ZrNbO$_{4}$ (C2/m, No. 12) by r2SCAN meta-GGA -> D$_{calc}$ 5.77 g/cm^3, cohesive energy 7.07 eV per atom
La$_{2}$Tc$_{3}$O$_{9}$ (I23, No. 197) by HSE06 hybrid DFT -> calculated minimum direct band gap 2.46 eV, D$_{calc}$ 6.40 g/cm^3, E$_{hull}$ (compound itself excluded from the hull) 30 meV per atom
Co3RhSi2 (R-3m) by r2SCAN meta-GGA (remark: the magnetic order is undecided) -> largest atom-resolved magnetic moment 1.76 Bohr magnetons, spontaneous magnetization 0.62 T, absolute spin polarisation at the Fermi level 36 %, energy change from FM to the most stable non-FM ordering 0.0 meV per magnetic atom
Na2CoO3 (Cmc21) by r2SCAN meta-GGA -> volume per atom 14 Å^3/atom